[r2SCAN ΔSCF on r2SCAN+rVV10 geometries] distorted form of the adsorbate-free c-TaN(100) surface, surface Ta atom (bonded to 5 N, and to Cl of the adsorbate; 0.7 Å below the adsorbate-free surface's top heavy atom) beside intact adsorbed SiMe3Cl, areal coverage of 0.65 per square nanometer (remark: its lab check passed, but had no case like this; the thin slab distorts; the surface is metastable, as it has a lower form; the slab is probably too thin, so it may be 0.4 eV off; its calibration, in a metal, may not carry over; at best metastable, as a reacted form is lower): core-level Ta 4f7/2 binding energy (from the Fermi level, calibrated to one measured line) = 23.98 eV